DFT results

amorphous SiO2 on an amorphous InGaZnO4 substrate, O vacancy with added H (charge +1; 1.3 Å into the amorphous SiO2 from the interface; nearest its centre are H at 0.0 Å, O at 1.0 Å and O at 1.5 Å) in a stack by PBEsol on HSE06 geometries (remark: atoms' shifts narrowly missed their lab check; one small model of the interface; includes a wider rearrangement of the stack; atoms move off their sites; the passivant doesn't stay bonded at the defect; a lower structure may be missing) -> initial-state In 3d BE shift due to the defect for the atom with the 2nd highest of 3 distinct values 2.9 Å from its center 0.25 eV, initial-state In 3d core-level shift (CLS) in binding energy due to the defect for a single atom at 2.9 Å from its centre (highest in value of 3 inequivalent sites there) 0.41 eV, change in initial-state O 1s binding energy caused by the defect at one atom 3.1 Å from its centre 0.12 eV, initial-state O 1s BE shift due to the defect for the atom with the lower of 2 distinct values 3.2 Å from its center -0.10 eV, defect-induced chemical shift of the oxygen 1s binding energy (initial state, one atom, higher-valued of 2 environments at 3.2 Å from the defect centre) 0.08 eV, defect-induced initial-state O 1s binding-energy shift for one atom 3.4 Å from the defect center (3rd highest value among 3 site types at that distance) 0.02 eV